According to transition-state theory on rev-vdW-DF2//r2SCAN+rVV10, H2 adsorbed on a full inhibitor layer of aniline (bound by aniline → C6H6N* + ½ H2; 1.9 per nm²) on clean Ru(0001) surface (1.57 nm² periodic slab model) (remark: r2SCAN+rVV10 missed its lab check on layers' densities and losses) has a Arrhenius activation energy of molecular desorption (250 °C) of 0.33 eV, a log10 of the rate constant of molecular desorption in s⁻¹ (150 °C) of 11.2, a log10 of the rate constant of molecular desorption in s⁻¹ (250 °C) of 11.9, a log10 of the rate constant of molecular desorption in s⁻¹ (350 °C) of 12.4 and a log10 of the rate constant of molecular desorption in s⁻¹ (450 °C) of 12.8.